According to r2SCAN, orthorhombic LaCu4Si2 (No. 65) has a stiffness matrix element C11 of 222 GPa, a stiffness matrix element C12 of 88.4 GPa, a stiffness matrix element C13 of 49.9 GPa, a stiffness matrix element C22 of 174 GPa, a stiffness matrix element C23 of 85.9 GPa and a stiffness matrix element C33 of 219 GPa. At the r²SCAN+U+rVV10 level, MnSn2(BO3)2 (C2/m) shows a stiffness matrix element C44 of 8.5 GPa, a stiffness matrix element C55 of 16.6 GPa, a stiffness matrix element C66 of 21.6 GPa, a stiffness matrix element C15 of -6.1 GPa, a stiffness matrix element C25 of 1.1 GPa and a stiffness matrix element C35 of -2.0 GPa. At the r²SCAN+U+rVV10 level, monoclinic Rb2CoI4 (No. 11) shows a stiffness matrix element C46 of -1.2 GPa. According to r²SCAN+U, Tl2Mn(SeO4)2·6H2O (P21/c) has a stiffness matrix element C44 of 7.9 GPa, a stiffness matrix element C55 of 10.6 GPa, a stiffness matrix element C66 of 5.3 GPa, a stiffness matrix element C15 of -6.6 GPa, a stiffness matrix element C25 of -0.7 GPa and a stiffness matrix element C35 of -2.5 GPa. At the r2SCAN level, triclinic Ca3AgC (No. 2) shows a stiffness matrix element C24 of -5.9 GPa, a stiffness matrix element C25 of -1.2 GPa, a stiffness matrix element C26 of 2.8 GPa, a stiffness matrix element C34 of -3.0 GPa, a stiffness matrix element C35 of -1.5 GPa and a stiffness matrix element C36 of -5.8 GPa. At the r2SCAN level, monoclinic Y2Ir2Si2C (No. 12) shows a stiffness matrix element C46 of 3.2 GPa. According to r²SCAN+rVV10, orthorhombic Y3AuSe2 (No. 71) has a stiffness matrix element C44 of 28.1 GPa, a stiffness matrix element C55 of 63.4 GPa and a stiffness matrix element C66 of 24.7 GPa. According to r²SCAN+rVV10, Ba2InGa2As4 (C2/m) has a stiffness matrix element C46 of 8.8 GPa. According to r2SCAN, Sc2PtAl8 (P4/mmm) has a stiffness matrix element C11 of 214 GPa, a stiffness matrix element C12 of 31.1 GPa, a stiffness matrix element C13 of 61.3 GPa, a stiffness matrix element C33 of 191 GPa, a stiffness matrix element C44 of 74.5 GPa and a stiffness matrix element C66 of 54.3 GPa. According to r²SCAN+rVV10, GeO2N (P2/m) has a stiffness matrix element C11 of 178 GPa, a stiffness matrix element C12 of 20.8 GPa, a stiffness matrix element C13 of 11.5 GPa, a stiffness matrix element C22 of 241 GPa, a stiffness matrix element C23 of 11.2 GPa and a stiffness matrix element C33 of 24.8 GPa. At the r2SCAN level, tetragonal CuZn8 (No. 139) (remark: elastically unstable) shows a stiffness matrix element C11 of 103 GPa, a stiffness matrix element C12 of 105 GPa, a stiffness matrix element C13 of 78.6 GPa, a stiffness matrix element C33 of 132 GPa, a stiffness matrix element C44 of 0.2 GPa and a stiffness matrix element C66 of 28.6 GPa. At the r2SCAN level, tetragonal HfRhIrSn (No. 119) shows a stiffness matrix element C11 of 277 GPa, a stiffness matrix element C12 of 176 GPa, a stiffness matrix element C13 of 167 GPa, a stiffness matrix element C33 of 331 GPa, a stiffness matrix element C44 of 81.4 GPa and a stiffness matrix element C66 of 151 GPa. At the r2SCAN level, orthorhombic La4Al5Br2 (No. 65) shows a stiffness matrix element C11 of 78.9 GPa, a stiffness matrix element C12 of 16.3 GPa, a stiffness matrix element C13 of 40.5 GPa, a stiffness matrix element C22 of 133 GPa, a stiffness matrix element C23 of 16.2 GPa and a stiffness matrix element C33 of 95.2 GPa. At the r²SCAN+rVV10 level, TlNdTe2 (R-3m) shows a stiffness matrix element C11 of 60.9 GPa, a stiffness matrix element C12 of 16.4 GPa, a stiffness matrix element C13 of 24.7 GPa, a stiffness matrix element C33 of 53.4 GPa, a stiffness matrix element C44 of 29.1 GPa and a stiffness matrix element C14 of 12.9 GPa. According to r²SCAN+rVV10, rhombohedral CrZr3Se8 (No. 166) has a stiffness matrix element C11 of 93.2 GPa, a stiffness matrix element C12 of 24.6 GPa, a stiffness matrix element C13 of 18.0 GPa, a stiffness matrix element C33 of 35.3 GPa, a stiffness matrix element C44 of 3.0 GPa and a stiffness matrix element C14 of 0.3 GPa. At the r2SCAN level, Sr3Pd2Au2Ge4 (Immm) shows a stiffness matrix element C44 of 30.5 GPa, a stiffness matrix element C55 of 30.0 GPa and a stiffness matrix element C66 of 23.7 GPa.